DFT results

| compound | system | theory | remark | quadrupole coupling eQVzz/h of ⁷⁵As [MHz] | net spin on the atom (in its Voronoi cell) [electrons] |
|---|---|---|---|---|---|
| cubic GaAs | missing Ga atom (V_Ga), charge -1, spin 1, about C3v symmetry, nucleus: As with 4 Ga at 2.45 to 2.48 Å, 4.13 Å from the atom with the most spin, mean of 6 alike | PBEsol on HSE06 geometries | probably depends on the cell's size | 9.53 | 0.041 |